Simulation summary

DFT (LDA) gives HgCa₂F₆ (No. 71) (remark: without LO-TO splitting) a highest-frequency Γ mode without LO–TO splitting of 398 cm^-1.